Computed values

When Zn5Au6Pd (Cmmm, #65) is calculated with r2SCAN, the Re(ε) at 633 nm is -12 and the imaginary part of the dielectric function at 633 nm is 9.1.
When Rb3InI6O18 (P-1, #2) is calculated with r²SCAN + SOC, the spin splitting of the valence band is 0.00 meV, the VB spin-splitting coefficient α is 0.00 eV Å, the SOC-induced conduction-band spin splitting is 0.00 meV and the spin-splitting coefficient αCB is 0.00 eV Å.
When CrI2 (C2/m, #12) is calculated with r²SCAN+U+rVV10, the density of states effective mass of holes is 2.3 m0, the NV (300 K) is 8.8e+19 cm^-3 and the E(VB) − E(VB−1) in the spin channel of the valence-band maximum is 0.58 eV.
We ran r2SCAN on LaAgAuGe2 (I-4m2) and found that its reflectivity (450 nm) is 49 %, its reflectivity (550 nm) is 51 %, its reflectivity (633 nm) is 47 % and its reflectivity (650 nm) is 46 %.
When MoW2V (Immm, #71) is calculated with r2SCAN, the reflectivity (450 nm) is 56 %, the reflectivity (550 nm) is 56 %, the reflectivity (633 nm) is 58 % and the reflectivity (650 nm) is 59 %.
When WK2O3S (C2/m, #12) is calculated with r²SCAN + SOC, the spin splitting of the valence band is 0.00 meV, the VB spin-splitting coefficient α is 0.00 eV Å, the SOC-induced conduction-band spin splitting is 0.00 meV and the spin-splitting coefficient αCB is 0.00 eV Å.
We ran r2SCAN on La2PdCu4Ge3 (P-4m2) and found that its stiffness coefficient c11 is 169 GPa, its stiffness coefficient c12 is 56.5 GPa, its stiffness coefficient c13 is 88.1 GPa, its stiffness coefficient c33 is 150 GPa, its stiffness coefficient c44 is 39.8 GPa and its stiffness coefficient c66 is 33.4 GPa.
We ran HSE06 on SbXe2F9 (Cc, #9) and found that its calculated VBM–CBM gap is 3.94 eV.